4H-SiC(112̄0), otherwise H-terminated, reaction C3H8(g) → CH(CH3)2* + H* (dissociative adsorption; CH(CH3)2 goes to the Si atom and H to the C atom) at two bonded surface atoms (bare Si and bare C), 1.07 nm² cell by r2SCAN+rVV10 → length of the new C-Si bond in the product 1.95 Å, length of the new H-C bond in the product 1.10 Å
clean Si(001)-(2×1) apart from the reaction site, reaction Ga(CH3)2* → GaCH3* + CH3* (decomposition of an adsorbed fragment; the group's CH3 moves to a surface Si atom that is three or more bonds from its site, and its Ga atom bonds to a surface Si atom that is two bonds from its site) at the two atoms of one dimer (Si-Ga(CH3)2 and Si-CH3), 2.36 nm² cell by r2SCAN+rVV10 (remark: a state with two lone dangling bonds may have a lower, spin-polarized form) → length of the new C-Si bond in the product 1.88 Å, length of the new Ga-Si bond in the product 2.47 Å